Calculations on BC3V2W2 in Cm with PET-OMAD-S (machine-learned potential) (remark: doubtful: the cell and its end members may not have kept one structure) yield a ΔH_mix relative to VWB2 (Amm2) and VWC2 (Amm2) of 271.1 meV per atom.